First-principles data

OFR2 predicts that tetragonal HfNb₂Sn₂Zr in I4mm, tetragonal has a density of states N(E) averaged over approximately EF ± 0.4 eV of 0.596 states/eV per atom. PBEsol+DMFT predicts that Pt_Al (next to 6 Al and 8 Ru) in tetragonal Al₃Ru₂ in I4/mmm, tetragonal (with 16.7% platinum) has a largest paramagnetic-state d-shell local moment at long times of 0.091 Bohr magnetons and a maximum short-time (τ = 0) d-shell moment of 1.435 Bohr magnetons.